DFT results

| Formula | Space group | Theory | Result |
|---|---|---|---|
| tetragonal Mg$_4$VRh$_5$ | P4/mmm | r²SCAN | imaginary part of the interband dielectric function at 3 eV 14; imaginary part of the interband dielectric function at 5 eV 6.2 |
| cubic LaTa$_4$O$_{12}$ | Im$\bar{3}$m | r²SCAN | density of states at the Fermi level with spin-orbit coupling 0.20 per eV per atom; E$_{coh}$ (SOC) 7.07 eV per atom |
| CmPo2O5Br | I4/mmm | r²SCAN | calculated energy gap including spin-orbit interaction 2.11 eV |
| monoclinic LaMnSi$_2$ | P2$_1$/m | r²SCAN | Mn–Si nearest-neighbor distance 2.40 Å; shortest Si–Si distance 2.45 Å; La–Si nearest-neighbor distance 3.08 Å |